We ran GGA-PBEsol on CrMoCo8 (P4/m) (remark: doubtful) and found that its lowest zone-centre optic mode frequency (negative when imaginary) is 159.9 cm-1.
We ran PET-OMat-S (machine-learned potential) on CsRbHCl (R3m) (+1.6% biaxial strain in (0001), no Poisson relaxation) (remark: without LO-TO splitting) and found that its top zone-centre optical mode is 462 cm-1.